Formula  Symmetry  Case  Functional  Remark  Result
Ca-substituted perovskite BaTiO3 (2 Ca on Ba sites per 8 formula units)  -  one quasirandom cell at its zero-stress lattice parameters, P4mm space group, pseudocubic axes ordered a ≤ b ≤ c  r²SCAN+rVV10  not checked against measurements; the perovskite cell's tilts and polarity may come from its cation order; includes local shifts around the defects  mean polar displacement of Ti along a 0.000 Å; mean polar displacement of Ti along b 0.000 Å; mean polar displacement of Ti along c 0.182 Å
CH3CH2C(ads) → CH3CHC(ads) + H(ads) on Ni-terminated δ-Ni2Si(100) (axes b < a < c)  -  -  harmonic transition-state theory on optB88-vdW//rev-vdW-DF2  the same calculation in rev-vdW-DF2 missed its lab check on barriers  log10 of the forward rate constant in s⁻¹ (200 °C) 9.8; log10 of the forward rate constant in s⁻¹ (300 °C) 10.4; log10 of the forward rate constant in s⁻¹ (400 °C) 10.9; log10 of the backward rate constant in s⁻¹ (300 °C, per site at unit coverages) 8.9
β-phase Si3N4(0001) at coverages of 6.0 NH2 nm⁻² and 6.0 NH nm⁻²  -  reaction N-SiH2(NEt2)* + N → N-SiH2(NEtCHMe)* + NH (hydrogen abstraction by a radical; following N-H* + SiH2(NEt2)2 → N-SiH2(NEt2)* + HNEt2; the grafted Si is bonded to one NH of the surface), in-plane supercell area of 1.50 nm²  rev-vdW-DF2//r²SCAN+rVV10  not checked against measurements  reaction energy (from the separated reactants to the separated products) 0.28 eV; reaction energy (from the separated reactants to the adsorbed products, before desorption) 0.08 eV; desorption energy of the gaseous product 0.20 eV
gas-phase reaction Bi(OMe)3 → BiH(OMe)2 + HCHO  -  -  transition-state theory on PBE0-D3(BJ)  not checked against measurements  log10 of the high-pressure rate constant in s⁻¹ (200 °C) -4.5; log10 of the high-pressure rate constant in s⁻¹ (300 °C) -1.4; log10 of the high-pressure rate constant in s⁻¹ (400 °C) 0.8
bare W(110)  -  reaction [C5H7O2]* + MoOCl4 → Cl* + [C5H7O2]MoOCl3* at a full inhibitor layer of acetylacetone (enol) (bound by Hacac → C5H7O2* + ½ H2; 2.7 per nm²), 1.48 nm² cell, gas at 10 Pa  transition-state theory on rev-vdW-DF2//r²SCAN+rVV10  not checked against measurements; each molecule is taken to wait as the bound ion; from a constrained structure, not a true saddle; other bonds change too; the adsorbed precursor is ionized, so this holds only at about one per cell; the top may be a constrained point on the way into the layer; with estimated vibrations  Arrhenius activation energy of the reaction from the adsorbed state (400 °C) 0.74 eV; log10 of the rate constant of the reaction from the adsorbed state in s⁻¹ (400 °C) 6.3; log10 of the forward rate per site in s⁻¹, ignoring the reverse reaction (400 °C) 3.3
cleavage of iodine from surface-bound SiClI, with SiCl and I both staying adsorbed, on CoSi2(111) terminated by silicon  -  -  harmonic transition-state theory on optB88-vdW//rev-vdW-DF2  the same calculation in rev-vdW-DF2 missed its lab check on barriers; the saddle has no imaginary mode on a rigid slab  log10 of the forward rate constant in s⁻¹ (200 °C) 9.6; log10 of the forward rate constant in s⁻¹ (300 °C) 10.2; log10 of the forward rate constant in s⁻¹ (400 °C) 10.6; log10 of the backward rate constant in s⁻¹ (300 °C, per site at unit coverages) 8.3
Li-Hf co-doped wurtzite AlN with 12.5% Li and 25% Hf on the cation sites  -  0 GPa, Al30Hf12Li6N48 quasirandom supercell, single configuration  HSE06 hybrid DFT  -  longitudinal sound speed along c at open circuit 6.46 km/s
a-Si2N2O with coverages of 1.7 nm⁻² for NH2, 3.4 nm⁻² for OH and 3.4 nm⁻² for NH  -  etch step (*NH)(*O)SiF2 + HF(g) → (*O)SiF3···*NH2 (HF adding across the Si-N back bond; once the site has reacted with 1 HF), Si center with initial d(Si–F) = 1.58, 1.60 Å, d(Si–O) = 1.62 Å and d(Si–N) = 1.68 Å, cell area 1.18 nm²  transition-state theory on RPBE//r²SCAN+rVV10  r2SCAN+rVV10 missed its lab check on barriers; a higher saddle may lie on the way; its edge-sharing tetrahedra may be unusually reactive; one patch of a glass that a learned potential made; one site of one small amorphous model; the surface is metastable, as it has a lower form  log10 of the rate of crossing the barrier in s⁻¹ (from the gas at 1 Torr, per free site, 250 °C) -6.2; log10 of the rate of crossing the barrier in s⁻¹ (from the gas at 1 Torr, per free site, 600 °C) -2.9; log10 of the rate constant of crossing the barrier in s⁻¹ (from the adsorbed state, 25 °C) -9.3; log10 of the rate constant of crossing the barrier in s⁻¹ (from the adsorbed state, 250 °C) -0.3; log10 of the rate constant of crossing the barrier in s⁻¹ (from the adsorbed state, 600 °C) 4.5
L12 Al3Zr(111) with a flat, clean surface  -  1×1 surface unit cell  r2SCAN meta-GGA  -  relaxation of the top interlayer spacing (negative if it contracts) 3.9 %
low quartz (SiO2)  -  Li interstitial migration, path: the lowest for long-range travel along one line, charge +1  HSE06 hybrid DFT  not checked against measurements  migration barrier 0.15 eV; migration volume (positive if pressure raises the barrier) -1.2 Å³; slope of the migration barrier with tensile biaxial strain in the (001) plane -2 meV/%; slope of the migration barrier with tensile strain under uniaxial stress along [100] (minimum over orientations) -6 meV/%; slope of the migration barrier with tensile strain under uniaxial stress along [100] (maximum over orientations) 10 meV/%
tetragonal Al-V compound Al3V  #139  Al interstitial, (Al-Al)_Al dumbbell interstitial, ~⟨001⟩ orientation, D0₂₂ lattice  PBEsol + dilute-defect thermodynamics with r²SCAN vibrations  not checked against measurements  log10 of the equilibrium concentration per lattice site at 400 °C (stoichiometric crystal) -34.4; log10 of the equilibrium concentration per lattice site at 400 °C (0.2 at.% excess Al) -32.3; log10 of the equilibrium concentration per lattice site at 400 °C (0.2 at.% excess V) -36.0
gaseous MoBr3  -  -  PBE0-D3(BJ)  -  energy of the broken-symmetry doublet relative to the quartet 64.5 kJ/mol
H2S/Si(111):H, with each top-layer Si bonded to a single H  -  adsorbed without dissociation, 0.87/nm²  HSE06-D3//r²SCAN+rVV10  not checked against measurements  adsorption energy (negative if bound) -0.18 eV
Al(C2H5) adsorbed on Al/Rh-terminated RhAl(110)  -  -  r²SCAN+rVV10//rev-vdW-DF2  the same calculation in rev-vdW-DF2 missed its lab check  formation energy (against Al(s), CH4(g) and H2(g)) -0.17 eV
zinc-blende GeSi  -  Sn substitutional on Ge, ordered structure, neutral charge state  r²SCAN + T-matrix  not checked against measurements; the real, disordered material conducts heat much less well  resonant phonon-scattering frequency 2.4 THz
baddeleyite-type HfO2  -  C-Sr pair (C_O–Sr_Hf), charge state -1, 3-fold coordinated O site, C1 symmetry  HSE06 at r²SCAN's lattice  -  bond length C-O (at the defect) 1.460 Å
V_O defect in amorphous In-Ga oxide, In/Ga = 3/1  -  averaged over samples, E_F at the CBM, relative to ½O2  HSE06 hybrid DFT  a learned potential made the glass; not checked against measurements  formation energy at the most stable site (charge +2) 1.28 eV; formation energy at the most stable site (charge 0) 2.29 eV
reaction MoO2I2* + Si* → MoO2I* + SiI* on the Mo(110) surface  -  -  r²SCAN+rVV10//rev-vdW-DF2  the same calculation in rev-vdW-DF2 missed its lab check  activation barrier from the separately adsorbed reactants 1.54 eV
Al(hfac) adsorbed on Ir(111)  -  hfac: hexafluoroacetylacetonate  RPBE//rev-vdW-DF2  the same calculation in rev-vdW-DF2 missed its lab check  formation energy (against Al(s), H2O(g), CH4(g), HF(g) and H2(g)) 9.68 eV
P_W at the (211) twin boundary in C11b WSi2  -  area per solute atom of 0.85 nm²  DFT (PBEsol)  not checked against measurements; the solute relaxes over 1 Å off that site  segregation energy from a substitutional site in bulk WSi2 (negative if bound) (most stable site) -2.27 eV
amorphous SiOCN (hydrogen content 11 at.%, cell composition Si40O40N18C10H14)  -  reaction Si-N + H2O → Si-OH + H-N of one molecule with one Si-N bond, attack at Si bearing 2 O and 2 N, on one 1.75 Å bond picked for its low-lying product, the leaving N shared by 3 Si at 125° and 126° to the bond  rev-vdW-DF2 on r²SCAN+rVV10 geometries  the same calculation in r2SCAN+rVV10 missed its lab check on reaction energies; the glass is a bond-switching model  reaction energy (from the free gas and the empty glass, negative if favourable) -1.33 eV
reaction Ru(CH2CHCH2)2(cod)* → Ru(CH2CHCH2)(cod)* + CH2CHCH2* on Ru(0001)  -  cod: 1,5-cyclooctadiene  r²SCAN+rVV10//rev-vdW-DF2  the same calculation in rev-vdW-DF2 missed its lab check; it probably has a faster way to split; only an estimate, as no saddle converged  activation barrier from the adsorbed reactant 0.46 eV; energy of the transition state relative to the gas-phase reactant -1.43 eV
amorphous Si4O5N2  -  one CO molecule, at one cell's lowest site, centred 2.86 Å from the nearest atom of the undisturbed glass, closest contact C to O 2.70 Å  rev-vdW-DF2 on r²SCAN+rVV10 geometries  not checked against measurements; a learned potential made the glass; for the intact gas, which may also react with the glass  solution energy (from the free gas, negative if bound) -0.06 eV
bare W(110) versus amorphous HfO2 with 6.7 OH per nm²  -  initial uptake of MoO2Cl2 after the inhibitor acetylacetone (enol) (100 Pa; a layer with a one-molecule gap in each cell wherever it stays), precursor at 10 Pa  transition-state theory on rev-vdW-DF2//r²SCAN+rVV10 (no better than guessing on published processes)  this method missed its lab check on sticking probabilities; first steps on ideal surfaces, not a film's selectivity; one patch of a glass that a learned potential made; this approach missed its lab check on selectivity; uptake on HfO2 is rough; uptake on W(110) may be too high  log10 of the uptake rate on W(110) over that on HfO2 (250 °C) 0.9